Crystal; Space group; Theory; Volume per atom [Å^3/atom]
Hf2RhAg3; P4mm; MACE-MPA-0 (machine-learned potential); 18.2
Tl2ThSnS4; P2/m; r²SCAN+SOC; 28.1
RbScZnCl6; P312; SevenNet-l3i5+D3(BJ) (machine-learned potential); 28.5
K3Ta2NbO9; Cmmm; DFT-PBEsol; 12.7